Simulation summary

ωB97X-V run on the gas-phase oxidative addition Ru(C6H6) + SiHCl3 → RuH(SiCl3)(C6H6) finished: q_Hirshfeld(Ru) in the first reactant = 0.20 e